## HfTi2Fe3Ir2RhGa3 (space group Cm)
HISS results
remark: doubtful: it includes the strain energy of another functional's geometry
ΔE_mix vs. Imm2 HfTi₂Fe₃Rh₃Ga₃ and Imm2 HfTi₂Fe₃Ir₃Ga₃: 1.406 meV/atom